With DFT (PBEsol), we obtain for the band of the Si-O stretch of OH bonded to Si (mixed with the motion of the slab's own bonds; bend of CH bonded to two C and Ir; one mode per cell) at the reacting site after the step O-H* + Ir(MeCp)(chd) → O-Ir(chd)* + MeCpH (chd = 1,3-cyclohexadiene) on low-cristobalite SiO₂(101) (single-silanol coverage: 4.9 nm⁻²) (1.6 nm² supercell) (remark: the product may have lower forms) a mean length of the bonds involved in the stretch of 1.624 Å.